Q: What does PET-MAD-S 1.6 (machine-learned potential) give for Sr₃BN₃ (space group P4/mmm)?
A: The bulk modulus is 69 GPa.

Q: What does HSE06+D3 give for chloromagnesite (magnesium dichloride) (+5.4% shear strain between [1-100] and [11-20])?
A: The average nearest-neighbor distance is 2.463 Å, the shortest center-to-vertex distance in the Mg coordination polyhedron is 2.463 Å and the largest Mg–ligand distance in the first coordination shell is 2.536 Å.

Task: estimate the r2SCAN result for ThCr2Si2-type SrCo2Si2 (space group I4/mmm).
Answer: average volume per atom 16.5 Å^3/atom

Q: What does r2SCAN give for Zn₃Mg₂Te₅ (space group Imm2) (remark: without LO-TO splitting)?
A: The maximum zone-center phonon frequency (no LO-TO splitting) is 272 cm^-1.

Task: estimate the CAM-B3LYP result for AlB₃N₄ (space group P4̄3m) (+1.5% uniaxial strain along [111]).
Answer: computed Eg (direct) 8.312 eV

Q: What does LDA give for WC-type ZrSe?
A: The highest phonon frequency at q = 0 for the cell used in the calculation is 260.3 cm^-1.

Task: estimate the PBEsol result for Sr₄As₂O (space group I4mm).
Answer: density ρ 4.589 g/cc, average nearest-neighbor distance 2.714 Å, lattice parameter a 4.804 Å, cell length c 16.19 Å and ⟨d⟩ from the As site to its 9 NNs 3.325 Å

Task: estimate the PBEsol result for chalcopyrite magnesium silicon arsenide (+0.8% biaxial strain in the (100) plane).
Answer: lowest Γ-point phonon frequency excluding acoustic modes (imaginary reported as negative) 71.29 cm^-1, orientation-averaged phonon thermal conductivity at 300 K 12.30 W/(m K), lattice contribution to the thermal conductivity normal to the c axis at 300 K 12.40 W/(m K), κph ∥ c at 300 K 12.11 W/(m K) and average κL at 300 K (isotopically pure) 12.43 W/(m K)